Calculated properties

At the r²SCAN level, interstitial Ni in bixbyite In2O3 (space group Ia-3) (charge +4) shows a Ni-O bond length (6 nearest O atoms) of 1.92 Å and a spring constant along the Ni–O axis for each of the 6 nearest O atoms of 7.1 eV/Å².